Computed values

r²SCAN gives YbAu2 (I4/mmm) a modulus of rigidity (G) of 31.0 GPa, a Young's modulus (Y) of 83.2 GPa, a lateral contraction ratio ν of 0.34, a D_calc of 15.1 g cm⁻³, a B of 85.8 GPa and a universal anisotropy factor A_U of 0.91.
r²SCAN gives MgV2Co3Sb3 (Cc) a modulus of rigidity (G) of 78.2 GPa, a Young's modulus (Y) of 198 GPa, a lateral contraction ratio ν of 0.27, a D_calc of 7.52 g cm⁻³, a B of 144 GPa and a universal anisotropy factor A_U of 0.05.
r²SCAN gives BaAg2GaF8 (P-1) a modulus of rigidity (G) of 13.4 GPa, a Young's modulus (Y) of 36.5 GPa, a lateral contraction ratio ν of 0.36, a D_calc of 5.30 g cm⁻³, a B of 38.5 GPa and a universal anisotropy factor A_U of 6.8.
r²SCAN predicts that RhPd4Pt4 (I4/mmm) has a modulus of rigidity (G) of 80.7 GPa, a Young's modulus (Y) of 216 GPa, a lateral contraction ratio ν of 0.34, a D_calc of 16.1 g cm⁻³, a B of 222 GPa and a universal anisotropy factor A_U of 0.55.
r²SCAN+rVV10 gives Zr2NbTe6 (C2/m) a modulus of rigidity (G) of 15.0 GPa, a Young's modulus (Y) of 38.2 GPa, a lateral contraction ratio ν of 0.27, a D_calc of 6.33 g cm⁻³, a B of 26.1 GPa and a universal anisotropy factor A_U of 3.2.
r²SCAN gives NaAlP2S6 (Fdd2) a modulus of rigidity (G) of 13.4 GPa, a Young's modulus (Y) of 33.6 GPa, a lateral contraction ratio ν of 0.25, a D_calc of 2.14 g cm⁻³, a B of 19.3 GPa and a universal anisotropy factor A_U of 2.3.
r²SCAN+U predicts that Fe5Cr(PO4)6 (R3) has a modulus of rigidity (G) of 61.1 GPa, a Young's modulus (Y) of 162 GPa, a lateral contraction ratio ν of 0.33, a D_calc of 3.52 g cm⁻³, a B of 156 GPa and a universal anisotropy factor A_U of 0.07.
r²SCAN+U predicts that Co3TeO6 (R3) has a modulus of rigidity (G) of 63.2 GPa, a Young's modulus (Y) of 169 GPa, a lateral contraction ratio ν of 0.33, a D_calc of 6.15 g cm⁻³, a B of 168 GPa and a universal anisotropy factor A_U of 0.36.